First-principles data

tetragonal Au<sub>2</sub>CuTe<sub>4</sub>Ti (I-42m, No. 121) by r²SCAN => ρ 7.240 g/cc, mean nearest-neighbour (NN) spacing 2.617 angstrom, lattice constant a 6.154 angstrom, c lattice constant 12.30 angstrom, mean Ti-site bond distance (CN = 4) 2.634 angstrom
orthorhombic MgO<sub>6</sub>V<sub>2</sub>Zn (Amm2, No. 38), spiral order, spins rotating in 120° steps by HSE (remark: doubtful: the k-mesh, or the interpolation on it, may be too coarse) => ΔE vs. the state converged from a ferromagnetic initial guess -0.749 meV per V atom
Sc6TaO12 (R-3) by GGA-PBEsol => ΔE<sub>f</sub> -3.40 eV atom⁻¹
VRu3 (Pm-3m), on the lattice of VCo3 by r2SCAN+SOC => electronic DOS in a window of about ±0.2 eV centered on the Fermi energy 0.768 states/eV per atom
tetragonal FeHfSi (P4/nmm, No. 129) by MACE-MPA-0 (machine-learned potential) => frequency of the lowest Γ-point optical mode (negative values denote imaginary frequencies) 93.20 cm^-1
tetragonal Ba<sub>3</sub>In<sub>2</sub>O<sub>6</sub> (I4/mmm, No. 139) by HSE => refractive index at a wavelength of 589 nm 2.052, extinction coefficient at 589 nm 0.000, refractive index at a wavelength of 193 nm 2.303, extinction coefficient at 193 nm 0.386
La4Sn2O (I4/mmm) by LAK (remark: doubtful: it includes the strain energy of another functional's geometry) => ΔE<sub>f</sub> -1.44 eV atom⁻¹
Pb4CdS2Se3 (R3m) by HLE17 => theoretical band gap 1.21 eV
orthorhombic Al<sub>3</sub>CoNi (Imm2, No. 44) by r²SCAN => longest Co–neighbour distance in the first coordination sphere 2.439 angstrom
tetragonal CoFe<sub>3</sub>MnNi (P4mm, No. 99), +0.8% equibiaxial strain in (001) by PET-OMat-S (machine-learned potential) => atomic volume 11.4 Å^3/atom
C6H8N8Se8 (C2/m), at 3 GPa by r2SCAN+D3(BJ) => atomic volume 12.4 Å^3/atom
rhombohedral Ag<sub>2</sub>Bi<sub>2</sub>CaLi<sub>2</sub> (R-3m, No. 166) by r²SCAN => ρ 7.041 g/cc, mean nearest-neighbour (NN) spacing 2.926 angstrom, lattice constant a 4.771 angstrom, c lattice constant 24.69 angstrom, mean Bi-site bond distance (CN = 10) 3.094 angstrom